First-principles data

According to r2SCAN, CaCdHf2O6 [R-3] (partner: Ru(0001)) has a work of adhesion at the interface with Ru(0001) calculated with the r2SCAN functional of 0.76 J m-2 and an interfacial energy with Ru(0001) (r2SCAN) of 2.83 J m-2.